First-principles data

When the hafnium indium nitride Hf3InN in Cmcm is calculated with DFT (r2SCAN), the shear modulus G is 84 GPa and the E is 212 GPa.
When LiFePO4 in Pnma is calculated with hybrid DFT (HSE06), the formation enthalpy is -2.27 eV/atom. When it is measured, the formation enthalpy is -1616 kJ/mol (triphylite, 298 K).
When ZnAu3GaSe4 in P4/nmm is calculated with r2SCAN+rVV10, the ρ is 8.21 g/cm^3, the E_compound − E_competing phases is 264 meV atom⁻¹, the E_coh is 3.15 eV/atom and the density of states at the Fermi level is 0.17 per eV per atom.
We ran r2SCAN+rVV10 on the aluminum telluride Al2Te3 in C2/m (NM calculation) and found that its formation enthalpy is -0.49 eV/atom. As measured, Al2Te3 (phase not stated) has a formation enthalpy of -76.2 kcal/mol (298 K, calorimetry).
We ran r2SCAN+rVV10 on defect chalcopyrite ZnGa2Se4 and found that its shear modulus G is 29 GPa and its E is 72 GPa.
We ran r2SCAN+rVV10 on ordered Na0.5Li1.5TlBi in P-3m1 and found that its theoretical band gap Eg is 0.00 eV.
When the strontium molybdenum selenide SrMo6Se6 in P-1 is calculated with hybrid DFT (HSE06), the theoretical direct band gap is 0.34 eV.
We ran r2SCAN+rVV10 on MnSc2HfSe6 in P-1 and found that its volume per atom is 23.5 A^3/atom.